compound & case & functional & remark & result \\
\hline
one Br atom on free-standing graphene with a 21.8° tilt boundary of pentagons and heptagons & - & transition-state theory on HSE06-D3(BJ) on r2SCAN+rVV10 geometries & not checked against measurements; bonds of the sheet break open; a lower site may be missing; the atom probably desorbs more easily than it passes; rough, by a factor of ten or more; no tunnelling & decimal logarithm of the 25 °C crossing rate in s⁻¹ over the through-sheet barrier from the as-landed state -175.8; decimal logarithm of the 400 °C crossing rate in s⁻¹ over the through-sheet barrier from the as-landed state -71.9 \\
In-Ga-O in the amorphous phase (In:Ga at. ratio 2:1) & In atom (neighbours O at 2.09, 2.16, 2.16, 2.30 and 2.33 Å; H at 1.80 Å; nearest metal Ga at 3.06 Å; 1.8 Å from the defect) at an O vacancy holding one H (charge -1; as H on metal; the missing O was bonded to 2 In and 2 Ga; nearest metals In at 1.9 Å, Ga at 2.1 Å, In at 2.2 Å, Ga at 2.3 Å and Ga at 3.4 Å) & HSE06 on r2SCAN geometries & such values missed their lab check, which had only other elements; a learned potential made the glass; it may ionize in a larger cell; metals trap two of the electrons, and in HSE06 such forms are almost never as stable as charge +1; includes a lasting rearrangement of the glass & ¹¹⁵In NMR quadrupolar coupling parameter C_Q -287 MHz; quadrupole asymmetry parameter η 0.46 \\
a single Au adatom on bare InAs(110) & - & r2SCAN+rVV10 & this method missed its lab check on metal adatoms; one such structure, met by chance & adsorption energy of the atom from vacuum, after it has incorporated into or reconstructed the surface -2.588 eV \\
reaction Rh(C2H4)2(acac)* → Rh(C2H4)(acac)* + C2H4* on Rh(211) precovered with 11.2 B per nm² & 1.78 nm² cell, acac: acetylacetonate & optB88-vdW//rev-vdW-DF2 & the same calculation in rev-vdW-DF2 missed its lab check on clean surfaces' barriers; DFT didn't follow the whole path & E$_{TS}$ − E$_{IS}$, with the adsorbed reactant as initial state 0.16 eV; E$_{TS}$ relative to the gas-phase reactant -2.65 eV \\
hydroxylated rutile SnO2(110), with 4.7 terminal OH and 4.7 bridging OH per nm² & reaction O-H* + SnBr4 → O-SnBr3* + HBr (first ligand exchange), 1.29 nm² cell & rev-vdW-DF2//r2SCAN+rVV10 & r2SCAN+rVV10 missed its lab check on barriers; a lower path may exist; sensitive to the slab's thickness & E$_{a}$ (relative to the adsorbed state) 1.15 eV; ΔE$_{TS}$ with reactants at infinite separation as reference 0.73 eV; E$_{b}$,rev referenced to the adsorbed products 0.61 eV; E$_{a}$,overall incl. desorption (largest energy increase from any state to a later one) 1.15 eV \\
substrate-free HfO$_{2}$ film 6 cation layers thick, cut parallel to the (101) plane of the tetragonal P42/nmc crystal & indexed on a 3.6 × 3.6 × 5.2 Å cell, with 2 H2O taken up on each face, doped with 1 Al for Hf and 1 interstitial H per 45 Å² cell, dopants in the outermost cation layer at the face with the lower vacuum level before doping & r2SCAN+rVV10 & this method missed its lab check; the doped film is only metastable; the doped film is only metastable with the dopants in the middle & energy of segregation from the centre of the film (negative if exothermic) -1.406 eV per Al \\
otherwise hydrogen-terminated Ge(001) 2x1 surface & reaction SiHCl3(g) → SiHCl2* + Cl* (dissociative adsorption; SiHCl2 goes to the Ge atom and Cl to the Sn atom) at the two atoms of one dimer (bare Ge and bare Sn), 2.56 nm² surface cell & r2SCAN+rVV10 & - & Si-Ge bond length of the newly formed bond in the product 2.37 Å; Cl-Sn bond length of the newly formed bond in the product 2.37 Å \\
clean (0001) surface of cobalt & surface Co atom (bonded to 9 Co, and to N of the adsorbate; 0.2 Å above the adsorbate-free surface's top heavy atom; one of 3 alike) beside adsorbed atomic N, θ = 1.19 nm⁻² & r2SCAN ΔSCF on r2SCAN+rVV10 geometries & its calibration, in a metal, may not carry over; about the mean of a spin-split line & Co 2p3/2 binding energy (referenced to the Fermi level, calibrated to one measured line) 778.52 eV \\